- Mg₆NiPtPd₄ in I4/mmm, +1.6% uniaxial strain along [001], other dimensions held: MACE-MPA-0 (machine-learned potential) (remark: doubtful: it relaxed to a cell whose proportions differ from the given one's by over 8%; without LO-TO splitting) highest phonon wavenumber at q = 0 (without LO–TO splitting) 273 cm^-1
- hcp iridium: PET-OMAD-S (machine-learned potential) (remark: without LO-TO splitting) highest phonon wavenumber at q = 0 (without LO–TO splitting) 202 cm^-1
- Sn₄SSe₂Te in C2/m: optB88-vdW (remark: without LO-TO splitting) highest phonon wavenumber at q = 0 (without LO–TO splitting) 156 cm^-1
- Cu3S2 in R32, on the lattice of Pd3S2: hybrid DFT (HSE06) (remark: without LO-TO splitting) highest phonon wavenumber at q = 0 (without LO–TO splitting) 248 cm^-1